Mg on Al's site next to Si on Al's site in wurtzite AlN [P63mc] (charge +1, spin 1/2, about C1 symmetry, nucleus: N with 3 Al at 1.90 to 1.91 Å and 1 Mg at 2.24 Å, with the most spin) was studied in HSE06, where its principal ¹⁴N hyperfine value (smallest in size) equals -14.4 MHz, its principal ¹⁴N hyperfine value (middle in size) equals -14.4 MHz, its principal ¹⁴N hyperfine value (largest in size) equals 78.9 MHz and its core-polarization part of the isotropic ¹⁴N hyperfine coupling equals -30.9 MHz.
Within HSE06, the C–Mg complex (CB–MgB) in c-boron nitride (charge +1, spin 1/2, about Cs symmetry, nucleus: N with 4 B at 1.55 to 1.57 Å, 2.33 Å from the atom with the most spin) is found to have a principal ¹⁴N hyperfine value (smallest in size) of 0.71 MHz, a principal ¹⁴N hyperfine value (middle in size) of 0.81 MHz, a principal ¹⁴N hyperfine value (largest in size) of 14.4 MHz and a core-polarization part of the isotropic ¹⁴N hyperfine coupling of -4.40 MHz.